Relaxed structures from a DFT study of interstitial Li at the P core of the Lomer edge dislocation in GaP (F-43m)

They can include metastable forms and reference structures, such as a clean host or a free molecule. Learned potentials proposed many of the starting structures, and made any amorphous part.

The defect in the dipole's cell (Ga280LiP280, charge -1), relaxed in r2SCAN:
561
Lattice="19.1433 -19.3605 -1.9294 19.1434 19.3605 1.9258 0 0 15.4207" pbc="T T T"
Ga 19.187 -17.293 -0.002
P 21.198 -15.914 -0.003
P 17.393 -15.845 -0.002
Ga 19.665 -11.762 -0.002
Ga 23.496 -11.805 -0.003
Ga 15.91 -11.671 -0.002
Ga 12.145 -11.514 -0.001
P 25.49 -10.462 -0.004
P 21.599 -10.382 -0.003
P 10.207 -10.26 -0.001
P 14.076 -10.265 -0.002
P 17.821 -10.336 -0.002
Ga 8.296 -6.417 -0.001
Ga 12.119 -6.417 -0.002
Ga 15.87 -6.312 -0.002
Ga 19.59 -6.222 -0.003
Ga 23.454 -6.204 -0.003
Ga 27.383 -6.161 -0.02
Ga 31.321 -6.162 -0.021
P 10.208 -5.162 -0.001
P 6.462 -5.025 -0.001
P 13.953 -5.026 -0.002
P 17.652 -4.841 -0.001
P 21.461 -4.827 0
P 25.354 -4.771 0.005
P 29.353 -4.772 -0.029
P 33.349 -4.771 0.005
Ga 8.999 -1.19 -0.002
Ga 11.418 -1.192 -0.001
Ga 5.336 -0.788 -0.001
Ga 15.08 -0.789 -0.002
Ga 1.491 -0.708 -0.002
Ga 18.924 -0.708 -0.004
Ga 22.794 -0.663 -0.004
Ga 35.909 -0.662 -0.006
Ga 26.617 -0.53 -0.009
Ga 32.079 -0.532 -0.008
P 18.816 -18.636 1.928
Ga 17.601 -14.491 1.928
Ga 21.405 -14.549 1.926
P 23.41 -13.201 1.925
P 19.557 -13.127 1.926
P 15.839 -12.994 1.926
Ga 10.207 -8.968 1.926
Ga 14.067 -8.971 1.926
Ga 17.824 -8.997 1.926
Ga 21.603 -8.993 1.926
Ga 25.485 -9.03 1.925
P 8.274 -7.707 1.927
P 12.141 -7.707 1.926
P 15.945 -7.628 1.926
P 19.688 -7.591 1.926
P 23.532 -7.611 1.925
P 27.412 -7.581 1.924
Ga 10.208 -3.883 1.927
Ga 6.585 -3.718 1.927
Ga 13.831 -3.719 1.926
Ga 17.444 -3.482 1.926
Ga 21.236 -3.448 1.925
Ga 25.133 -3.351 1.925
Ga 33.566 -3.35 1.924
Ga 29.35 -3.293 1.915
P 8.456 -2.428 1.926
P 11.961 -2.43 1.927
P 4.935 -2.125 1.927
P 15.481 -2.126 1.926
P 19.248 -2.055 1.926
P 23.07 -2.027 1.926
P 35.631 -2.025 1.923
P 26.912 -1.801 1.926
P 31.783 -1.806 1.927
Li 29.345 -0.774 1.914
Ga 7.866 1.835 1.927
Ga 12.549 1.834 1.926
Ga 3.898 2.018 1.927
Ga 16.517 2.018 1.926
Ga 20.372 2.067 1.926
Ga 24.138 2.147 1.926
Ga 34.564 2.147 1.925
Ga 27.702 2.573 1.926
Ga 31 2.573 1.925
P 10.206 2.987 1.926
P 5.998 3.333 1.927
P 14.416 3.333 1.926
P 18.36 3.447 1.926
P 22.165 3.515 1.926
P 25.754 3.769 1.925
P 32.948 3.769 1.925
P 29.351 4.12 1.925
Ga 8.27 7.416 1.925
Ga 12.145 7.416 1.925
Ga 16.063 7.554 1.926
Ga 19.892 7.599 1.926
Ga 23.648 7.69 1.925
Ga 27.413 7.846 1.925
P 10.208 8.878 1.924
P 14.069 8.897 1.925
P 17.959 8.978 1.926
P 21.737 9.025 1.925
P 25.482 9.096 1.925
Ga 23.689 13.049 1.925
Ga 19.969 13.139 1.925
Ga 16.105 13.156 1.927
P 18.098 14.534 1.928
P 21.907 14.52 1.926
P 25.354 -4.77 3.844
P 33.349 -4.77 3.843
P 28.222 1.269 3.84
P 30.479 1.269 3.84
Ga 19.184 -17.293 3.857
P 21.197 -15.914 3.854
P 17.4 -15.835 3.865
Ga 19.664 -11.763 3.855
Ga 23.495 -11.805 3.853
Ga 15.909 -11.671 3.855
Ga 12.146 -11.512 3.855
P 25.49 -10.462 3.854
P 21.598 -10.383 3.853
P 10.207 -10.258 3.854
P 14.076 -10.264 3.855
P 17.821 -10.337 3.854
Ga 8.296 -6.417 3.855
Ga 12.119 -6.417 3.854
Ga 15.869 -6.312 3.854
Ga 19.59 -6.221 3.854
Ga 23.454 -6.203 3.852
Ga 27.385 -6.157 3.866
Ga 31.319 -6.158 3.867
P 10.207 -5.162 3.854
P 6.463 -5.025 3.855
P 13.953 -5.026 3.854
P 17.652 -4.841 3.853
P 21.461 -4.827 3.851
P 29.354 -4.763 3.87
Ga 8.999 -1.19 3.855
Ga 11.418 -1.191 3.855
Ga 5.336 -0.788 3.856
Ga 15.079 -0.789 3.854
Ga 1.491 -0.707 3.857
Ga 18.924 -0.707 3.855
Ga 22.793 -0.662 3.856
Ga 35.908 -0.662 3.854
Ga 26.616 -0.529 3.86
Ga 32.081 -0.532 3.86
P 7.434 0.518 3.855
P 12.981 0.517 3.854
P 3.536 0.672 3.856
P 16.878 0.673 3.855
P 20.743 0.724 3.855
P 24.571 0.847 3.882
P 34.129 0.846 3.879
Ga 10.207 4.454 3.854
Ga 6.157 4.717 3.855
Ga 14.258 4.716 3.854
Ga 18.154 4.811 3.855
Ga 21.957 4.87 3.856
Ga 25.655 5.089 3.856
Ga 33.046 5.089 3.855
Ga 29.351 5.358 3.857
P 8.249 5.971 3.854
P 12.165 5.97 3.854
P 16.148 6.159 3.854
P 20.001 6.234 3.853
P 23.719 6.366 3.853
P 27.418 6.566 3.854
P 31.283 6.566 3.854
Ga 10.208 10.322 3.854
Ga 14.074 10.33 3.854
Ga 17.956 10.367 3.854
Ga 21.734 10.364 3.853
Ga 25.491 10.389 3.853
P 16.027 11.749 3.854
P 23.613 11.734 3.853
P 12.147 11.78 3.854
P 19.87 11.77 3.854
Ga 18.322 15.913 3.854
Ga 22.115 15.878 3.853
P 20.31 17.305 3.853
Ga 29.351 -3.258 5.731
P 18.793 -18.643 5.78
Ga 17.602 -14.489 5.791
Ga 21.403 -14.549 5.783
P 23.41 -13.201 5.782
P 19.557 -13.125 5.786
P 15.837 -12.995 5.783
Ga 10.207 -8.967 5.782
Ga 14.066 -8.971 5.782
Ga 17.823 -8.997 5.782
Ga 21.602 -8.991 5.78
Ga 25.48 -9.039 5.789
P 8.274 -7.706 5.782
P 12.14 -7.706 5.782
P 15.944 -7.627 5.782
P 19.687 -7.591 5.781
P 23.532 -7.612 5.779
P 27.401 -7.589 5.791
Ga 10.208 -3.882 5.782
Ga 6.579 -3.716 5.782
Ga 13.837 -3.717 5.782
Ga 17.462 -3.482 5.78
Ga 21.281 -3.451 5.778
Ga 25.221 -3.373 5.771
Ga 33.482 -3.374 5.771
P 8.453 -2.428 5.782
P 11.963 -2.43 5.782
P 4.923 -2.127 5.782
P 15.493 -2.127 5.781
P 19.277 -2.061 5.78
P 23.135 -2.029 5.778
P 35.567 -2.029 5.776
P 27.13 -1.913 5.754
P 31.572 -1.914 5.755
Ga 7.865 1.835 5.783
Ga 12.55 1.833 5.782
Ga 3.897 2.018 5.785
Ga 16.518 2.018 5.783
Ga 20.374 2.068 5.785
Ga 24.12 2.155 5.804
Ga 34.578 2.154 5.802
Ga 27.69 2.555 5.782
Ga 31.011 2.555 5.781
P 10.206 2.986 5.782
P 5.997 3.333 5.783
P 14.417 3.333 5.782
P 18.362 3.446 5.783
P 22.157 3.527 5.793
P 25.75 3.767 5.783
P 32.95 3.768 5.782
P 29.35 4.096 5.775
Ga 8.27 7.416 5.783
Ga 12.146 7.416 5.783
Ga 16.063 7.555 5.782
Ga 19.895 7.597 5.783
Ga 23.649 7.689 5.782
Ga 27.412 7.849 5.781
P 10.208 8.878 5.783
P 14.069 8.897 5.783
P 17.96 8.977 5.782
P 21.738 9.024 5.781
P 25.482 9.097 5.781
Ga 23.69 13.049 5.781
Ga 19.969 13.139 5.782
Ga 16.105 13.157 5.781
P 18.098 14.534 5.779
P 21.907 14.52 5.78
Ga 19.172 -17.299 7.708
P 17.372 -15.86 7.708
P 21.187 -15.919 7.707
Ga 19.668 -11.757 7.709
Ga 23.494 -11.807 7.711
Ga 15.908 -11.67 7.709
Ga 12.142 -11.515 7.71
P 25.489 -10.467 7.714
P 21.601 -10.379 7.709
P 10.207 -10.258 7.71
P 14.073 -10.265 7.709
P 17.82 -10.336 7.709
Ga 8.296 -6.416 7.71
Ga 12.119 -6.416 7.709
Ga 15.872 -6.311 7.709
Ga 19.594 -6.22 7.708
Ga 23.454 -6.205 7.706
Ga 27.382 -6.129 7.7
Ga 31.32 -6.13 7.699
P 10.207 -5.161 7.71
P 6.461 -5.024 7.71
P 13.955 -5.025 7.709
P 17.656 -4.84 7.708
P 21.468 -4.826 7.707
P 25.356 -4.769 7.704
P 33.346 -4.769 7.704
P 29.351 -4.657 7.693
Ga 8.998 -1.189 7.709
Ga 11.419 -1.191 7.71
Ga 5.328 -0.789 7.71
Ga 15.088 -0.79 7.709
Ga 1.473 -0.711 7.71
Ga 18.943 -0.711 7.708
Ga 22.83 -0.668 7.707
Ga 35.873 -0.667 7.705
Ga 26.772 -0.586 7.7
Ga 31.929 -0.585 7.699
P 7.429 0.516 7.709
P 12.987 0.515 7.709
P 3.524 0.668 7.71
P 16.891 0.668 7.708
P 20.766 0.716 7.708
P 24.647 0.796 7.705
P 34.056 0.796 7.704
P 28.231 1.281 7.71
P 30.471 1.282 7.709
Ga 10.207 4.453 7.71
Ga 6.155 4.716 7.711
Ga 14.259 4.716 7.71
Ga 18.155 4.812 7.711
Ga 21.955 4.872 7.72
Ga 25.658 5.089 7.708
Ga 33.043 5.089 7.708
Ga 29.351 5.35 7.702
P 8.249 5.97 7.71
P 12.165 5.969 7.71
P 16.148 6.159 7.711
P 20.001 6.236 7.715
P 23.72 6.366 7.71
P 27.421 6.564 7.707
P 31.28 6.564 7.706
Ga 10.208 10.324 7.712
Ga 14.079 10.32 7.719
Ga 17.955 10.369 7.708
Ga 21.735 10.364 7.709
Ga 25.492 10.39 7.709
P 16.026 11.75 7.708
P 23.614 11.734 7.709
P 12.159 11.769 7.72
P 19.87 11.77 7.709
Ga 18.278 15.91 7.706
Ga 22.097 15.878 7.708
P 20.281 17.299 7.707
P 18.793 -18.644 9.636
Ga 21.4 -14.552 9.633
Ga 17.6 -14.49 9.626
P 23.406 -13.207 9.634
P 19.556 -13.127 9.631
P 15.837 -12.996 9.635
Ga 10.207 -8.967 9.637
Ga 14.067 -8.97 9.636
Ga 17.825 -8.996 9.636
Ga 21.604 -8.992 9.636
Ga 25.487 -9.024 9.635
Ga 29.351 -9.032 9.634
P 8.274 -7.706 9.637
P 12.141 -7.706 9.637
P 15.946 -7.627 9.636
P 19.69 -7.589 9.636
P 23.534 -7.608 9.636
P 27.418 -7.562 9.634
Ga 10.208 -3.882 9.637
Ga 6.578 -3.716 9.637
Ga 13.838 -3.716 9.637
Ga 17.465 -3.482 9.636
Ga 21.287 -3.45 9.636
Ga 25.226 -3.372 9.635
Ga 33.475 -3.372 9.635
Ga 29.35 -3.236 9.634
P 8.453 -2.428 9.637
P 11.964 -2.43 9.637
P 4.92 -2.128 9.637
P 15.495 -2.128 9.636
P 19.283 -2.062 9.636
P 23.143 -2.031 9.636
P 35.558 -2.031 9.634
P 27.148 -1.926 9.635
P 31.553 -1.926 9.635
Ga 7.861 1.832 9.637
Ga 12.553 1.831 9.636
Ga 3.889 2.014 9.637
Ga 16.527 2.014 9.636
Ga 20.387 2.061 9.635
Ga 24.168 2.119 9.636
Ga 34.533 2.119 9.635
Ga 27.701 2.563 9.635
Ga 31.001 2.563 9.635
P 10.206 2.983 9.636
P 5.992 3.33 9.636
P 14.422 3.329 9.636
P 18.372 3.441 9.635
P 22.186 3.5 9.636
P 25.759 3.766 9.636
P 32.943 3.766 9.635
P 29.351 4.111 9.635
Ga 8.27 7.415 9.639
Ga 12.145 7.414 9.639
Ga 16.065 7.552 9.641
Ga 19.889 7.605 9.637
Ga 23.65 7.691 9.636
Ga 27.415 7.845 9.636
P 10.208 8.878 9.639
P 14.071 8.893 9.644
P 17.956 8.982 9.637
P 21.737 9.025 9.637
P 25.485 9.095 9.636
Ga 19.965 13.141 9.636
Ga 23.687 13.05 9.636
Ga 16.105 13.155 9.635
P 18.09 14.535 9.635
P 21.902 14.521 9.636
Ga 19.183 -17.293 11.56
P 21.196 -15.916 11.562
P 17.399 -15.836 11.553
Ga 19.663 -11.764 11.561
Ga 23.493 -11.809 11.558
Ga 15.909 -11.672 11.562
Ga 12.146 -11.512 11.564
P 25.487 -10.468 11.554
P 21.598 -10.384 11.562
P 10.207 -10.258 11.564
P 14.076 -10.264 11.563
P 17.82 -10.337 11.563
Ga 8.296 -6.416 11.565
Ga 12.119 -6.416 11.565
Ga 15.871 -6.311 11.564
Ga 19.594 -6.22 11.564
Ga 23.454 -6.205 11.565
Ga 27.382 -6.13 11.569
Ga 31.32 -6.13 11.569
P 10.207 -5.161 11.565
P 6.461 -5.025 11.565
P 13.955 -5.026 11.564
P 17.656 -4.84 11.564
P 21.468 -4.826 11.564
P 25.356 -4.769 11.566
P 33.346 -4.769 11.565
P 29.351 -4.657 11.574
Ga 8.998 -1.189 11.564
Ga 11.419 -1.191 11.564
Ga 5.327 -0.789 11.565
Ga 15.088 -0.79 11.564
Ga 1.472 -0.712 11.566
Ga 18.943 -0.711 11.564
Ga 22.829 -0.668 11.565
Ga 35.872 -0.668 11.563
Ga 26.772 -0.586 11.571
Ga 31.928 -0.586 11.571
P 7.429 0.516 11.565
P 12.987 0.515 11.564
P 3.524 0.668 11.566
P 16.891 0.668 11.564
P 20.766 0.717 11.564
P 24.646 0.795 11.567
P 34.055 0.795 11.565
P 28.231 1.281 11.561
P 30.471 1.281 11.56
Ga 10.207 4.449 11.563
Ga 6.155 4.714 11.563
Ga 14.26 4.713 11.563
Ga 18.159 4.807 11.562
Ga 21.956 4.871 11.553
Ga 25.658 5.088 11.563
Ga 33.042 5.088 11.562
Ga 29.351 5.349 11.569
P 8.249 5.965 11.563
P 12.165 5.965 11.563
P 16.153 6.151 11.563
P 20.002 6.235 11.558
P 23.721 6.365 11.561
P 27.421 6.564 11.564
P 31.28 6.564 11.564
Ga 14.072 10.336 11.564
Ga 17.954 10.368 11.565
Ga 21.734 10.365 11.563
Ga 25.491 10.39 11.563
P 23.613 11.734 11.563
P 12.14 11.799 11.564
P 16.025 11.752 11.565
P 19.868 11.772 11.564
Ga 18.272 15.911 11.564
Ga 22.094 15.879 11.564
P 20.276 17.298 11.564
P 18.816 -18.637 13.489
Ga 17.601 -14.491 13.489
Ga 21.405 -14.549 13.489
P 23.411 -13.201 13.489
P 19.557 -13.127 13.491
P 15.839 -12.995 13.491
Ga 10.207 -8.968 13.492
Ga 14.067 -8.971 13.491
Ga 17.823 -8.997 13.49
Ga 21.602 -8.993 13.49
Ga 25.479 -9.04 13.48
P 8.274 -7.707 13.492
P 12.141 -7.707 13.492
P 15.945 -7.628 13.491
P 19.687 -7.591 13.49
P 23.531 -7.613 13.49
P 27.4 -7.592 13.476
Ga 10.208 -3.882 13.492
Ga 6.579 -3.716 13.492
Ga 13.837 -3.717 13.492
Ga 17.462 -3.483 13.492
Ga 21.28 -3.451 13.493
Ga 25.221 -3.374 13.499
Ga 33.482 -3.374 13.499
Ga 29.351 -3.26 13.536
P 8.453 -2.428 13.492
P 11.963 -2.43 13.492
P 4.923 -2.127 13.493
P 15.493 -2.127 13.492
P 19.277 -2.062 13.492
P 23.135 -2.03 13.494
P 35.567 -2.029 13.493
P 27.13 -1.914 13.517
P 31.571 -1.915 13.517
Ga 7.865 1.833 13.491
Ga 12.55 1.832 13.491
Ga 3.896 2.017 13.491
Ga 16.519 2.017 13.489
Ga 20.375 2.066 13.488
Ga 24.121 2.153 13.468
Ga 34.577 2.153 13.468
Ga 27.69 2.554 13.489
Ga 31.01 2.555 13.488
P 10.206 2.984 13.491
P 5.997 3.332 13.492
P 14.417 3.331 13.491
P 18.363 3.444 13.491
P 22.158 3.526 13.48
P 25.75 3.766 13.489
P 32.949 3.767 13.489
P 29.35 4.096 13.496
Ga 8.27 7.414 13.489
Ga 12.145 7.413 13.488
Ga 16.066 7.55 13.486
Ga 19.895 7.597 13.489
Ga 23.649 7.689 13.489
Ga 27.412 7.848 13.49
P 10.207 8.877 13.488
P 14.072 8.891 13.483
P 17.96 8.976 13.491
P 21.738 9.024 13.49
P 25.482 9.097 13.49
Ga 23.687 13.05 13.491
Ga 19.965 13.141 13.492
Ga 16.104 13.155 13.494
P 18.09 14.535 13.492
P 21.903 14.52 13.491
P 7.434 0.518 15.42
P 12.982 0.517 15.419
P 3.536 0.672 15.42
P 16.879 0.672 15.417
P 20.744 0.723 15.418
P 24.572 0.846 15.392
P 34.129 0.844 15.392
P 28.222 1.27 15.431
P 30.48 1.27 15.431
Ga 10.207 4.453 15.418
Ga 6.156 4.716 15.419
Ga 14.258 4.716 15.418
Ga 18.154 4.812 15.418
Ga 21.957 4.87 15.417
Ga 25.655 5.089 15.416
Ga 33.046 5.089 15.415
Ga 29.351 5.358 15.414
P 8.249 5.97 15.418
P 12.165 5.969 15.418
P 16.147 6.159 15.418
P 20.001 6.234 15.419
P 23.719 6.366 15.418
P 27.418 6.566 15.417
P 31.283 6.566 15.416
Ga 10.208 10.323 15.415
Ga 14.08 10.318 15.408
Ga 17.957 10.367 15.418
Ga 21.735 10.363 15.418
Ga 25.491 10.389 15.418
P 16.027 11.748 15.419
P 23.613 11.733 15.418
P 12.16 11.767 15.405
P 19.871 11.769 15.418
Ga 18.278 15.91 15.422
Ga 22.097 15.878 15.419
P 20.281 17.299 15.42
